First-principles data

GGA-PBEsol gives a free-standing 2D crystal of AlInGa10Te10Se2 (remark: doubtful) an electron affinity of 3.99 eV.
DFT-LDA gives the (1 1 0) facet of zinc-blende CdO (9.0 Å thick) an electron affinity of 5.59 eV.